First-principles data

We ran PET-OMat-S (machine-learned potential) on Mg2LaAg2 (I4/mmm) (remark: without LO-TO splitting) and found that its top optical phonon is 258 cm-1.
When ordered Mg0.75Cd0.25O (C2/m) is calculated with DFT-r2SCAN (remark: without LO-TO splitting), the top optical phonon is 572 cm-1.
We ran CHGNet 0.3.0 (machine-learned potential) on Ag3PS4 (Pmn21) (+1.5% biaxial strain in the (001) plane, other dimensions held) (remark: without LO-TO splitting) and found that its top optical phonon is 380 cm-1.
We ran DFT-PBEsol on Ba2Zn2AsSbF2 (P4mm) (-1.5% uniaxial deformation along [100]) (remark: without LO-TO splitting) and found that its top optical phonon is 256 cm-1.